CuITe₂ (P1) / a calculation of effective masses (r²SCAN on HSE06+D3's structure, without spin-orbit coupling) / mean hole mass 1.14 mₑ / density-of-states mass of the electrons 0.63 mₑ / electron mass in the lightest direction 0.12 mₑ / electron mass in the heaviest direction 2.17 mₑ / electrons' distance to the next band at their edge 0.57 eV / density-of-states mass of the holes 1.60 mₑ
ilmenite-type lithium metaarsenate / a calculation of effective masses (r²SCAN on HSE06's structure, without spin-orbit coupling) / mean hole mass 4.97 mₑ / density-of-states mass of the electrons 0.56 mₑ / electron mass in the lightest direction 0.49 mₑ / electron mass in the heaviest direction 0.80 mₑ / electrons' distance to the next band at their edge 2.07 eV / density-of-states mass of the holes 16.20 mₑ
CaI₃Rb (Pnma) / r²SCAN, without spin-orbit coupling, averaged at 300 K / mean hole mass 4.91 mₑ
BaIn₂Te₄ (I4̄) / r²SCAN+rVV10, averaged at 300 K / mean hole mass 0.97 mₑ
barium hydride iodide (BaHI) (P4/nmm) / a calculation of effective masses (r²SCAN on HSE06+D3's structure, without spin-orbit coupling) / mean hole mass 0.77 mₑ / density-of-states mass of the electrons 0.49 mₑ / electron mass in the lightest direction 0.39 mₑ / electron mass in the heaviest direction 0.82 mₑ / electrons' distance to the next band at their edge 1.48 eV / density-of-states mass of the holes 0.76 mₑ
AtBiO (R3̄m) / r²SCAN+rVV10, averaged at 300 K / mean hole mass 0.90 mₑ
Cs2TeSe4 (C2/m) / r²SCAN+rVV10, averaged at 300 K / mean hole mass 0.94 mₑ
Ge₂I₂Te (P3̄m1) / r²SCAN+D4, averaged at 300 K / mean hole mass 0.43 mₑ
strontia (SrO) (P6₃/mmc) / a calculation of effective masses (r²SCAN on HSE06's structure, without spin-orbit coupling) / mean hole mass 1.13 mₑ / density-of-states mass of the electrons 0.42 mₑ / electron mass in the lightest direction 0.38 mₑ / electron mass in the heaviest direction 0.53 mₑ / electrons' distance to the next band at their edge 3.74 eV / density-of-states mass of the holes 2.25 mₑ; vs observed: SrO (Fm-3m): electron mass 0.77 m_e (polaron, Hall mobility)
ClLuTe (Cmcm) / a calculation of effective masses (r²SCAN on HSE06+D3's structure, without spin-orbit coupling) / mean hole mass 0.40 mₑ / density-of-states mass of the electrons 1.20 mₑ / electron mass in the lightest direction 0.41 mₑ / electron mass in the heaviest direction 1.51 mₑ / electrons' distance to the next band at their edge 0.37 eV / density-of-states mass of the holes 0.63 mₑ
TlLaSe2 (P63/mmc) / r²SCAN+rVV10, averaged at 300 K / mean hole mass 0.40 mₑ
Br₃In₂Tl (Cmcm) / r²SCAN, averaged at 300 K / mean hole mass 0.40 mₑ
In2TeSe2 (P3m1) / r²SCAN, averaged at 300 K / mean hole mass 1.18 mₑ
TlLuSe2 (R-3m) / r²SCAN+rVV10, averaged at 300 K / mean hole mass 0.27 mₑ
CsS₃Ta (P6₃mc) / r²SCAN, averaged at 300 K / mean hole mass 1.41 mₑ
indium oxide bromide (InOBr) (Pmmn) / r²SCAN+rVV10, averaged at 300 K / mean hole mass 1.18 mₑ
CuScSe₂ (P3m1) / a calculation of effective masses (r²SCAN on HSE06+D3's structure, without spin-orbit coupling) / mean hole mass 0.55 mₑ / density-of-states mass of the electrons 2.07 mₑ / electron mass in the lightest direction 0.72 mₑ / electron mass in the heaviest direction 0.89 mₑ / electrons' distance to the next band at their edge 1.53 eV / density-of-states mass of the holes 0.95 mₑ
YInSb2O8 (P2/c) / a calculation of effective masses (r²SCAN on HSE06's structure, without spin-orbit coupling) / mean hole mass 4.78 mₑ / density-of-states mass of the electrons 0.32 mₑ / electron mass in the lightest direction 0.30 mₑ / electron mass in the heaviest direction 0.35 mₑ / electrons' distance to the next band at their edge 2.07 eV / density-of-states mass of the holes 9.60 mₑ
β-tellurium(VI) oxide / r²SCAN, averaged at 300 K / mean hole mass 3.48 mₑ
NaYMo2O8 (I-4) / a calculation of effective masses (r²SCAN on HSE06's structure, without spin-orbit coupling) / mean hole mass 3.36 mₑ / density-of-states mass of the electrons 3.95 mₑ / electron mass in the lightest direction 1.59 mₑ / electron mass in the heaviest direction 34.29 mₑ / electrons' distance to the next band at their edge 0.55 eV / density-of-states mass of the holes 6.35 mₑ
GaI₅Pb (P4/n) / r²SCAN+rVV10, averaged at 300 K / mean hole mass 0.45 mₑ
GeHg₂S₂Se₂ (P2₁) / r²SCAN, averaged at 300 K / mean hole mass 0.93 mₑ
ordered In₁.₅Al₀.₅O₃ (R3) / r²SCAN, averaged at 300 K / mean hole mass 2.90 mₑ
CuHfNaSe₃ (Cmcm) / a calculation of effective masses (r²SCAN on HSE06's structure, without spin-orbit coupling) / mean hole mass 0.51 mₑ / density-of-states mass of the electrons 1.11 mₑ / electron mass in the lightest direction 0.21 mₑ / electron mass in the heaviest direction 2.79 mₑ / electrons' distance to the next band at their edge 0.15 eV / density-of-states mass of the holes 1.31 mₑ
AsCdO₆Sb (P312) / a calculation of effective masses (r²SCAN on HSE06's structure, without spin-orbit coupling) / mean hole mass 4.74 mₑ / density-of-states mass of the electrons 0.28 mₑ / electron mass in the lightest direction 0.26 mₑ / electron mass in the heaviest direction 0.32 mₑ / electrons' distance to the next band at their edge 3.76 eV / density-of-states mass of the holes 8.67 mₑ
Cu₂K₂SnTe₄ (Fmm2) / r²SCAN+rVV10, averaged at 300 K / mean hole mass 0.74 mₑ
KS₄SiY (P2₁) / r²SCAN+rVV10, averaged at 300 K / mean hole mass 1.57 mₑ
BrGaTe (Pnnm) / r²SCAN+D4, averaged at 300 K / mean hole mass 0.81 mₑ
calcium yttrium aluminate (CaYAlO₄) (Cmcm) / r²SCAN, averaged at 300 K / mean hole mass 1.22 mₑ
Ba₄OSb₂ (Cmcm) / r²SCAN, averaged at 300 K / mean hole mass 0.40 mₑ
Rb2P3 (Fmmm) / r²SCAN, averaged at 300 K / mean hole mass 0.906 mₑ
CsHgSe₃Y (Cmcm) / r²SCAN+rVV10, averaged at 300 K / mean hole mass 0.69 mₑ